The reaction O-[C8H11O2Si]* + Hf(NMe2)4 → O-Hf(NMe2)3* + [C8H11O2Si]NMe2 (Hf(NMe2)4 = tetrakis(dimethylamido)hafnium) at a full inhibitor layer of trimethoxy(phenyl)silane (bound by SiPh(OMe)3 + H* → SiC8H11O2* + CH4O; 2.1 per nm²), less one molecule per cell, on amorphous SiO2 with 4.1 OH per nm² (1.45 nm² cell, gas at 10 Pa) was studied in transition-state theory on optB88-vdW//r²SCAN+rVV10 (remark: not checked against measurements; from a constrained structure, not a true saddle; one patch of a glass that a learned potential made; the reference layer relaxed to a lower form; the slab has a lower form; with estimated vibrations), where its log10 of the net rate per site in s⁻¹ at 150 °C, ignoring competing reactions equals -3.3, its log10 of the net rate per site in s⁻¹ at 250 °C, ignoring competing reactions equals -3.4 and its log10 of the net rate per site in s⁻¹ at 350 °C, ignoring competing reactions equals -3.5.
An In atom (neighbours O at 2.06, 2.10, 2.16, 2.28 and 2.29 Å; H at 1.95 Å; nearest metal Ga at 2.99 Å; 1.95 Å from the defect) at an O vacancy holding one H (charge +1; as H on metal; the missing O was bonded to 3 In and 1 Zn; nearest metals In at 2.1 Å, In at 2.1 Å, In at 2.5 Å, Zn at 2.7 Å and Ga at 3.1 Å) in amorphous InGaZnO4 (cooled at 3 K/ps) was studied in HSE06 ΔSCF on r²SCAN geometries (remark: not checked against measurements; a learned potential made the glass; without the cell's charged background, about 0.2 eV higher per unit of positive charge), where its In 3d XPS binding energy shift vs. the mean over In atoms in the defect-free film equals -0.30 eV.
An Al atom (bonded to C and 2 Cl, and to O of the surface) of intact adsorbed AlMeCl2 on amorphous Al2O3 with 7.2 OH per nm² (coverage 0.90 per nm²) was studied in r²SCAN+rVV10 (remark: one small patch, and a learned potential made the glass; the surface is metastable, as it has a lower form), where its r(Al-C) equals 1.93 Å, its distance from Al to its nearest bonded Cl neighbour equals 2.18 Å, its d$_{max}$(Al–Cl) equals 2.19 Å, its distance from adsorbate Al to the bonded surface O atom equals 1.82 Å and its vertical position with respect to the top non-H surface atom prior to adsorption equals 0.9 Å.
Within optB88-vdW//r²SCAN+rVV10, butanethiol adsorbed on dimerized Si(100)-(2×1) slab bearing one NH$_2$ per dimer along one side of the row and one H per dimer along the other (1.18 nm² surface unit cell) (remark: not checked against measurements) is found to have an adsorption energy for molecular (undissociated) adsorption, negative if favourable of -0.66 eV.
Within r²SCAN-D4//ωB97X-D3(BJ), the gas-phase dissociative electron attachment e⁻ + GaMe(OMe)2 → Ga(OMe)2 + CH3⁻ (remark: not checked against measurements) is found to have a 0 K thermochemical threshold energy of 3.08 eV.
an isolated slab with 5 metal-atom layers built from bulk P21/c HfO$_2$ in the ($\bar{1}$11) orientation (H$_2$O adsorbed on both faces, 3 per 44 Å² on each) was studied in r²SCAN+rVV10 (remark: not checked against measurements), where its mean cation q$_{Bader}$ (cation layer 1 from the surface, two-face average) equals 2.66 e, its mean cation q$_{Bader}$ (cation layer 2 from the surface, two-face average) equals 2.65 e and its mean cation q$_{Bader}$ (cation layer 3 from the surface, two-face average) equals 2.66 e.
scission of surface-bound CC(C)CHCHCC into surface-bound CCHCHC(C)C and a carbon adatom on Ru(10$\bar{1}$5) was studied in RPBE//rev-vdW-DF2, where its activation barrier relative to the adsorbed reactant equals 1.45 eV.
Within transition-state theory on r²SCAN+rVV10, the reaction Si-H + HF → Si-F + H2 of one molecule with one Si-H bond in amorphous Si$_{52}$N$_{56}$H$_{16}$ (a model of Si-rich SiN:H at 13 at.% H concentration) (local environment of one 1.49 Å bond selected for low product-state energy: target Si linked to 1 H and 3 N, outgoing H to 1 Si) (remark: not checked against measurements; the glass is a bond-switching model; may be several orders of magnitude too high; no tunnelling or back reaction) is found to have a log₁₀ of the elementary-step rate constant in s⁻¹ once the molecule has reached the bond, at 25 °C of -6.9 and a log10 of the reaction rate per bond in s⁻¹ at 25 °C, in equilibrium with the gas at 1 bar of -10.8.
The reaction Hf(NMe2)4 → C8H23HfN4* + H* (by C-H scission; Hf(NMe2)4 = tetrakis(dimethylamido)hafnium) at a full inhibitor layer of butanethiol (bound by BuSH → C4H9S* + ½ H2; 5.9 per nm²) on bare Mo(110) (1.54 nm² cell) was studied in r²SCAN+rVV10 (remark: not checked against measurements; from a constrained structure, not a true saddle; the inhibitors move aside, over an unknown barrier), where its apparent activation energy relative to the separated reactants equals 5.45 eV, its activation barrier relative to the adsorbed state equals 6.06 eV and its ΔE‡ shift of the TS level by the inhibitor (inhibited − uninhibited, best site on each) equals 8.69 eV.
Within r²SCAN on r²SCAN+rVV10 geometries, a C atom (bonded to 2 H and 2 C; one of 2 alike) of intact adsorbed (1,3-cyclohexadiene)(methylcyclopentadienyl)iridium on Ir(111), with a quarter layer of O in fcc hollows (2×2) (coverage 0.98 per nm²) is found to have a ground-state QTAIM charge of C of 0.01 e.
Within PBEsol, wurtzite-phase Zn$_{0.67}$Mg$_{0.33}$O in which sulfur occupies 2.08% of the anion positions (zero stress, one Zn$_{32}$Mg$_{16}$O$_{47}$S special quasirandom structure (SQS), single-domain) (remark: not checked against measurements) is found to have an elastic stiffness C$_{11}$ of 194 GPa, an elastic stiffness C$_{12}$ of 113 GPa, an elastic stiffness C$_{13}$ of 100 GPa, an elastic stiffness C$_{33}$ of 186 GPa and an elastic stiffness C$_{44}$ of 40 GPa.
The reaction N-H* + SiMe3(NMe2) → N-SiMe3* + HNMe2 (first ligand exchange) on amorphous Si3N4 with 4.3 NH2 and 4.3 NH per nm² (surface cell area 1.16 nm²) was studied in r²SCAN+rVV10 (remark: not checked against measurements; its edge-sharing tetrahedra may be unusually reactive; one patch of a glass that a learned potential made), where its net reaction energy including product desorption, from separated reactants to separated products equals -0.42 eV, its reaction energy from separated reactants to adsorbed products, before desorption equals -0.91 eV and its ΔE$_{des}$ of the gaseous product equals 0.50 eV.
Within scalar-relativistic MP2, the titanium–chromium neutral-atom pair in isolation (zero of energy at infinitely separated atoms, lowest electronic state obtained) (remark: not checked against measurements) is found to have a two-body interaction energy at 0.6 Å separation of 526.5 eV, a two-body interaction energy at 0.7 Å separation of 280.2 eV, a two-body interaction energy at 0.8 Å separation of 154.5 eV, a two-body interaction energy at 0.9 Å separation of 86.99 eV and a two-body interaction energy at 1 Å separation of 48.35 eV.
Within r²SCAN ΔSCF on HSE06 geometries, a Si atom (bonded to 4 O at 1.62 to 1.63 Å; 5.8 Å into the amorphous SiO2 from the interface) in a stack of SiO$_2$ (nitrided) on SiC (4H polytype, (11$\bar{2}$0) plane) (remark: atoms' shifts narrowly missed their lab check; one small model of the interface; the frozen core made Si's shifts 12% too large in test molecules; includes this model's interface dipole) is found to have a Si 2p binding energy shift relative to the average inside the 4H-SiC of 3.08 eV.
the aqueous cleavage of the Si-Sb bond of SiH2(OH)-SbH2 (a cluster model of antimony-doped silicon) by HF2⁻ (3 further explicit waters, etchant at 1 mol/L, associative path) was studied in DLPNO-CCSD(T)/CBS//B3LYP-D4 plus ωB97M-V/SMD solvation (remark: this method missed its lab check; the vibrations don't confirm a saddle), where its activation free energy at 25 °C (largest rise from the reactants or any earlier minimum) equals 54.8 kJ/mol and its common logarithm of the transition-state theory (TST) rate per bond per second in 1 molar etchant at 25 °C equals 3.2.
Within HSE06 on r²SCAN+rVV10 geometries, (Ga,Ta)-codoped HfO$_2$ in the non-polar Pbcn phase, with Ga on 12.5% and Ta on 12.5% of cation sites (unstressed, disorder represented by a single Hf$_{24}$Ga$_4$Ta$_4$O$_{64}$ quasirandom cell) (remark: not checked against measurements) is found to have an energy relative to the polar o-phase (Pca2_1) of -56.8 meV per formula unit.